compound, symmetry, case, method, calculated band gap [eV]
Fe2Pd3Ni3, Pm, "+1.5% biaxial strain in the (001) plane, other dimensions held", LAK, 0.00
Sr2AuAl, R3m, on the lattice of Sr2RhAl, HSE06, 0.00
Na2LiMoO3F3, R3, -, HSE06, 5.61
WTiSi2C4, P3m1, P3m1 order with 30% unlike pairs, WC, 0.00